DFT results

At the r2SCAN+rVV10 level, CdZnGeSe4 in I-4 shows an electron effective mass m* of 0.17 mₑ. According to r2SCAN meta-GGA, tetragonal PtSr2N2 in No. 139 has a B/G of 1.81, a longitudinal acoustic velocity of 4.42 km s⁻¹, a transverse elastic wave velocity vt of 2.50 km s⁻¹, a Debye sound velocity vD of 2.78 km s⁻¹, a TD of 309 K and a minimum phonon thermal conductivity of 0.73 W m⁻¹ K⁻¹. According to r2SCAN+rVV10, monoclinic BiCeK2S4 in No. 10 has a convex hull distance ΔE_hull of 1 meV per atom, an energy of cohesion of 4.18 eV per atom, a crystal density of 4.21 g/cm^3 and an energy of formation including the spin-orbit interaction of -1.505 eV per atom. At the r2SCAN+U level, rhombohedral TlMn3C4O12 in No. 155 shows a magnitude of the Tl spin magnetic moment with spin-orbit coupling of 0.20 Bohr magnetons, a magnitude of the Mn spin magnetic moment with spin-orbit coupling of 4.20 Bohr magnetons and a total spin moment (SOC included) of 14.00 μB per formula unit.